Calculated properties

With rev-vdW-DF2, we obtain for the band of the N-C stretch of CH2 bonded to C and N (mixed with the C-C stretch of CH3 bonded to C; the lower in wavenumber of 2 such; one mode per cell) at the reacting site after the step O-H* + Hf(NEtMe)4 → O-Hf(NEtMe)3* + HNEtMe on α-cristobalite SiO2(101) surface with 4.9 single silanol groups per nm² (computational cell 1.6 nm² in area) (remark: not checked against measurements; the product may have lower forms) an absolute IR intensity A per cell (E-field perpendicular to the surface) of 61 km/mol.